Calculated properties

According to r2SCAN+rVV10, As₂La₄P (space group Cmcm) has a distance between the nearest lanthanum and arsenic atoms of 2.92 Å and a distance between the nearest lanthanum and phosphorus atoms of 2.96 Å.
According to DFT-r2SCAN, Cu₂LaO₄ (space group C2/c) has a formation enthalpy of -1.85 eV per atom.
At the r2SCAN+rVV10 level, Rb₂SSe₂Ti (space group P1̄) shows a formation enthalpy of -1.50 eV per atom.
At the DFT-r2SCAN level, H₆IrNaRa (space group F4̄3m) shows a mean Na Bader volume of 11.0 Å³, a mean Ra Bader volume of 30.2 Å³, a mean Ir Bader volume of 20.8 Å³ and a mean H Bader volume of 10.7 Å³.
At the DFT-r2SCAN level, Y2NiRuAl (space group Imm2) shows a mean Y Bader volume of 16.0 Å³, a mean Ni Bader volume of 22.4 Å³, a mean Ru Bader volume of 29.2 Å³ and a mean Al Bader volume of 13.4 Å³.
According to DFT-r2SCAN, NiTeS2 (space group R-3m) has an ε2^inter(0.5 eV) of 70, an ε2^inter(0.75 eV) of 48, an ε2^inter(1 eV) of 39, an ε2^inter(1.25 eV) of 30, an ε2^inter(1.5 eV) of 19 and an ε2^inter(2 eV) of 13.
At the r2SCAN+rVV10 level, As₂BFr₃ (space group C2/c) shows a magnitude of the As quadrupole coupling constant of 22.9 MHz and a highest zero-field quadrupole resonance frequency of the As nuclei of 12.0 MHz.
At the r2SCAN+U shifted to the HSE06 gap level, Fr3MoF8 (space group I-42m) shows a RI (long-wavelength limit) of 1.65, a high-frequency relative permittivity of 2.71, a n at 589 nm of 1.67, a double refraction at long wavelengths of 0.023, an optical anisotropy Δn (589 nm) of 0.024 and an Abbe number of 51.
At the DFT-r2SCAN level, BiLaO₈V₂ (space group I4̄m2) shows a modulus of elasticity in shear of 34.5 GPa, a Young's modulus E of 94.4 GPa, a Poisson ratio of 0.37, a mass per unit volume of 5.41 g/cc, a bulk modulus under hydrostatic loading of 114 GPa and an A^U of 5.0.
According to DFT-r2SCAN, CuGe₂Zr₂ (space group C2/m) has a zirconium 4d occupation number per atom of 3.2, a zirconium 4d band centre (filled states only, Fermi level at zero) of -2.12 eV, a copper 3d occupation number per atom of 9.7, a copper 3d band centre (filled states only, Fermi level at zero) of -3.86 eV, a germanium 4s occupation number per atom of 1.3 and a germanium 4s band centre (filled states only, Fermi level at zero) of -9.40 eV.
According to r2SCAN+rVV10, PbS (space group P6₃/mmc) has a 11 component of the elastic stiffness tensor in Voigt notation of 78.8 GPa, a 12 component of the elastic stiffness tensor in Voigt notation of 41.3 GPa, a 13 component of the elastic stiffness tensor in Voigt notation of 45.9 GPa, a 33 component of the elastic stiffness tensor in Voigt notation of 118 GPa and a 44 component of the elastic stiffness tensor in Voigt notation of 40.3 GPa.
At the r2SCAN+rVV10 level, BiNi₂Te₂ (space group R3̄m) shows a density of states at the Fermi level of 0.70 per eV per atom.
According to DFT-r2SCAN, CuGa₁₀La₂ (space group I4/mmm) has an average Bader charge of La of 1.47 e, an average Bader charge of Cu of -0.37 e and an average Bader charge of Ga of -0.26 e.
According to DFT-r2SCAN, Ge₂PSe₃Y₆ (space group C2/m) has a 44 component of the elastic stiffness tensor in Voigt notation of 73.5 GPa, a 55 component of the elastic stiffness tensor in Voigt notation of 46.3 GPa, a 66 component of the elastic stiffness tensor in Voigt notation of 42.9 GPa, a 15 component of the elastic stiffness tensor in Voigt notation of 14.6 GPa, a 25 component of the elastic stiffness tensor in Voigt notation of -6.8 GPa and a 35 component of the elastic stiffness tensor in Voigt notation of -5.1 GPa.
At the DFT-r2SCAN level, Ba4Au3S (space group Pm) shows a formation enthalpy of -1.10 eV per atom.
According to DFT-r2SCAN, CsGaO₄Ti (space group Cm) has an average Bader charge of Cs of 0.89 e, an average Bader charge of Ga of 1.96 e, an average Bader charge of Ti of 2.25 e and an average Bader charge of O of -1.27 e.